First-principles data

Task: estimate the r2SCAN+SOC result for Hf2Cr3Si in P63/mmc, hexagonal.
Answer: electronic DOS in a window of about ±0.4 eV centered on the Fermi energy 0.870 states/eV per atom

Q: What does PBEsol give for a B atom occupying a C lattice site (site 1 of 2) in V4GaC3 in P63/mmc, hexagonal (dopant: B, 5.56%)?
A: The electronic DOS in a window of about ±0.4 eV centered on the Fermi energy is 0.400 states/eV per atom.

Q: What does TPSS give for a Sc atom occupying a Zr lattice site (site 1 of 2) in Zr3Ir2NiZn2Ga in Cm, monoclinic (substituted fraction x = 1/9)?
A: The electronic DOS in a window of about ±0.4 eV centered on the Fermi energy is 0.651 states/eV per atom.

Q: What does LDA give for Hf2Ti3CN4 in I4mm, tetragonal?
A: The electronic DOS in a window of about ±0.4 eV centered on the Fermi energy is 0.369 states/eV per atom.

Q: What does HSE06 give for an O atom occupying a N lattice site (next to 2 Ti and 4 Zr) in ordered Zr0.75Ti0.25N in C2/m, monoclinic (dopant: O, 12.5%)?
A: The electronic DOS in a window of about ±0.4 eV centered on the Fermi energy is 0.281 states/eV per atom.

Task: estimate the r2SCAN+SOC result for the neutral C vacancy in HfZr4C4 in I4/m, tetragonal (36-atom host supercell).
Answer: electronic DOS in a window of about ±0.4 eV centered on the Fermi energy 0.316 states/eV per atom

Task: estimate the mBEEF result for the neutral Ca vacancy in ordered Sr0.5Ca0.5Ga2 in F-43m, cubic (48-atom host supercell) (remark: doubtful).
Answer: electronic DOS in a window of about ±0.4 eV centered on the Fermi energy 0.525 states/eV per atom

Task: estimate the PBEsol result for CoSn in Pm-3m, cubic.
Answer: electronic DOS in a window of about ±0.4 eV centered on the Fermi energy 0.770 states/eV per atom, near-E_F spin polarization -41.30 %, maximum site-projected spin moment 0.620 μ_B, magnetocrystalline anisotropy per atom (positive favours an easy axis over an easy plane) 0.000 meV atom⁻¹, magneto-crystalline anisotropy energy (MAE) per volume (positive values favour an easy axis) 0.000 MJ/m³ and orbital contribution to the magnetic moment of the most magnetic element 0.045 μ_B

Task: estimate the r2SCAN result for Pd2AuTe6 in P-31m.
Answer: electronic DOS in a window of about ±0.4 eV centered on the Fermi energy 0.520 states/eV per atom

Q: What does r2SCAN give for ordered Mg2.5Zn0.5Ga2 in P4/mmm, tetragonal?
A: The electronic DOS in a window of about ±0.4 eV centered on the Fermi energy is 0.323 states/eV per atom.

Q: What does LDA give for Ge2BiGaTe5 in R3m, rhombohedral?
A: The electronic DOS in a window of about ±0.4 eV centered on the Fermi energy is 0.376 states/eV per atom.

Task: estimate the PBEsol result for the neutral Sc vacancy in Sc2ZrO in Cmmm, orthorhombic (36-atom host supercell).
Answer: electronic DOS in a window of about ±0.4 eV centered on the Fermi energy 0.929 states/eV per atom

Task: estimate the r2SCAN result for a Bi atom occupying a Sn lattice site (site 4 of 6) in ordered Sn0.5Ge0.25Si0.25 in Pm, monoclinic (substituted fraction x = 1/12).
Answer: electronic DOS in a window of about ±0.4 eV centered on the Fermi energy 0.149 states/eV per atom

Q: What does HSE12s give for NbSn5 in Pmma, orthorhombic?
A: The electronic DOS in a window of about ±0.4 eV centered on the Fermi energy is 0.387 states/eV per atom.

Q: What does HSE06 give for Ga substituting for Ge in Ni2Ge in P63/mmc (1 in 12)?
A: The electronic DOS in a window of about ±0.4 eV centered on the Fermi energy is 0.394 states/eV per atom.

Task: estimate the MS1 result for In2Te in Cmcm, orthorhombic.
Answer: electronic DOS in a window of about ±0.4 eV centered on the Fermi energy 0.346 states/eV per atom

Task: estimate the optPBE-vdW result for TaIrGe in P-43m, cubic (remark: doubtful: the average over energy may be far from the value at the Fermi level itself, and can even change the other way).
Answer: electronic DOS in a window of about ±0.4 eV centered on the Fermi energy 0.459 states/eV per atom

Task: estimate the HSE12 result for Ta4MoSSe9 in Cm, monoclinic.
Answer: electronic DOS in a window of about ±0.4 eV centered on the Fermi energy 0.410 states/eV per atom

Task: estimate the PBEsol result for La6AsP2Te3 in P-1, triclinic.
Answer: electronic DOS in a window of about ±0.4 eV centered on the Fermi energy 0.414 states/eV per atom

Task: estimate the r2SCAN result for a Hg atom occupying an Al lattice site in Mg3ZnAl3 in P63/m, hexagonal (substituted fraction x = 1/12) (remark: doubtful).
Answer: electronic DOS in a window of about ±0.4 eV centered on the Fermi energy 0.336 states/eV per atom

Q: What does LDA give for a Pb atom occupying a Sn lattice site in NiCuSn2 in P-3m1, trigonal (substituted fraction x = 1/18)?
A: The electronic DOS in a window of about ±0.4 eV centered on the Fermi energy is 0.423 states/eV per atom.

Q: What does PBEsol give for Ga substituting for Zn (7-fold site) in La2Zn6Ge3 in P-62m (1 in 18)?
A: The electronic DOS in a window of about ±0.4 eV centered on the Fermi energy is 0.234 states/eV per atom.

Q: What does vdW-DF-cx give for Sr4CaB3N6 in Im-3m?
A: The electronic DOS in a window of about ±0.4 eV centered on the Fermi energy is 0.387 states/eV per atom.

Task: estimate the r2SCAN result for MoCoGa in I4mm.
Answer: electronic DOS in a window of about ±0.4 eV centered on the Fermi energy 0.580 states/eV per atom, near-E_F spin polarization -3.76 % and maximum site-projected spin moment 0.943 μ_B